NbSSe [P-3m1], two-dimensional crystal, 1 monolayer | PBE+D3(BJ) | mean distance to the nearest neighbour 2.512 Å | height between the outermost atoms 3.245 Å | lattice constant a 3.373 Å
ZrTiSi4 [P2/c], (001) surface, 8.5 Å film | r2SCAN meta-GGA | density of states within about 0.2 eV of the Fermi level 0.498 states/eV per atom
Hf3CN2 [P-3m1], Si substituting for C, 1 in 4 | PET-MAD-S 1.6 (machine-learned potential) | substitution energy 3.90 eV
Pb4SnSe5 [I4/mmm] | DFT (PBEsol) | shear modulus (Hill average) 30.21 GPa | Young's modulus (Hill average) 76.34 GPa | elastic constant C11 92.41 GPa | elastic constant C12 57.23 GPa | elastic constant C13 11.30 GPa | elastic constant C33 139.2 GPa
wilkmanite (trinickel tetraselenide) [C2/m], S substitutional on Se (5-fold site), S doping level: 12.5% | DFT (PBEsol) | density of states within about 0.4 eV of the Fermi level 0.602 states/eV per atom
WC-type niobium(III) nitride [P-6m2] | DFT (PBE) | density of states within about 0.4 eV of the Fermi level 0.131 states/eV per atom
(100)-oriented CsScF4 surface [I-4m2], 8.1 Å thick layer | DFT (PBEsol) | electron affinity 1.69 eV
(100)-oriented rutile-type zirconium(IV) oxide surface, 12.3 Å thick layer | DFT (PBE) | electron affinity 3.84 eV [experimental value: ZrO2 (phase not stated): electron affinity = 2.4 eV]
GST-124 [R3m], two-dimensional crystal, 1 monolayer | r2SCAN meta-GGA (remark: doubtful) | ionization potential 5.27 eV
CrMoCN [P3m1], Sb substitutional on Mo, 1 in every 9 substituted | DFT (PBE) (remark: doubtful) | lattice constant a 2.839 Å | lattice constant c 5.477 Å | mean distance from the doped site to its 6 nearest neighbours 2.332 Å | change in volume per atom 2.655 %
GaB2As3 [Cmc21], (110) surface, 5.4 Å film | DFT (PBEsol) | electron affinity 4.57 eV
Cs2CdHgBr6 [P-3m1] | PBEsol+D3 (remark: doubtful) | hole mass (harmonic mean over directions) 0.917 m_e
InYAl2N4 [P3m1], (11-20) surface, 8.5 Å film | r2SCAN meta-GGA | electron affinity 2.85 eV
BaNCSCl [P21/m], (010) surface, 4.6 Å film | DFT (PBEsol) | electron affinity 2.34 eV
ThAu2 [P6/mmm] | DFT (PBEsol) | density of states within about 0.4 eV of the Fermi level 0.688 states/eV per atom
Hf2CN [P4/mmm] | DFT (PBE) | formation energy -1.45 eV per atom